We ran r2SCAN meta-GGA on Rb5Au4 in P21/c and found that its calculated band gap is 0.00 eV. When C14H9O10S2Yb in P-1 is calculated with HSE06 hybrid DFT, the calculated band gap is 3.31 eV. When Na3MnTi2S6 in P-1 is calculated with HSE06 hybrid DFT, the calculated band gap is 1.26 eV. When BaZrSe3 in C2221, #20 is calculated with HSE06 hybrid DFT, the calculated band gap is 0.13 eV. We ran HSE06 hybrid DFT on stannite-type Cu2MnGeTe4 and found that its calculated band gap is 0.80 eV. We ran HSE06 hybrid DFT on Ba3Ge2B6O16 in P-1, #2 and found that its calculated band gap is 6.30 eV. When CaPuPd2P2 in P-3m1, #164 is calculated with HSE06 hybrid DFT, the calculated band gap is 0.00 eV. When La2PdO4 in P4/ncc, #130 is calculated with HSE06 hybrid DFT, the calculated band gap is 3.26 eV. We ran r2SCAN meta-GGA on Ag4ZnGa4 in I4/mmm, #139 and found that its calculated band gap is 0.00 eV. We ran HSE06 hybrid DFT on RaCaMgAs2 in Cmc21, #36 and found that its calculated band gap is 1.26 eV. We ran HSE06 hybrid DFT on MnW(PO4)2 in P21/m and found that its calculated band gap is 1.81 eV. We ran HSE06 hybrid DFT on Fe2Sn(PO4)3 in R-3c and found that its calculated band gap is 1.18 eV.